Calculated properties

rVV10 predicts that C18H18Br2N2O2 (P-1) (at 2 GPa) (remark: without LO-TO splitting) has a highest optical phonon frequency at Γ of 3282 cm^-1.